Computed values

Compound & Symmetry & Case & Functional & Result \\
\hline
hexagonal Re₃N & P6₃/mmc & - & r²SCAN & theoretical density 19.43 g/cc; atomization energy per atom 6.90 eV/atom; DOS(E_F) 0.517 per eV per atom \\
La7Mg5Hf3TaO24 & P1 & (01-1) surface & r²SCAN & surface energy σ 1.3 J m-2 \\
tetragonal Lu₂MgZrN₄ & I4/mmm & (100)-oriented surface & r²SCAN & surface energy σ 1.2 J m-2 \\
(As2H4)(H2S)6(As4S4)4 & P1 & - & r²SCAN+rVV10 & V/N 21 Å^3/atom \\
tetragonal W₂CoSn & I4/mmm & - & r²SCAN & V/N 17 Å^3/atom \\
orthorhombic Sr₂WO₅ & Pnma & - & r²SCANh & magnetic moment per atom 0.0 μB/atom \\
triclinic La₁₆NiAu₂₃Al₇At & P1 & - & r²SCAN & V/N 24 Å^3/atom \\
monoclinic ordered Zr₀.₇₅Ti₀.₂₅C & C2/m & - & r²SCAN & compression modulus 233 GPa \\
Cu2ZnSnTeSe3 & Cm & - & HSEsol & calculated band-gap energy 0.6 eV \\
orthorhombic HfZr₂TiC₂N₂ & Cmmm & - & GGA-PBEsol & magnetic moment per atom 0.0 μB/atom \\
monoclinic ZnUO₄ & P2/c & - & DD-r²SCANH with spin-orbit coupling & calculated band-gap energy 3.2 eV \\
Ga3BAs4 & Pmn21 & - & HSE & calculated band-gap energy 1.4 eV \\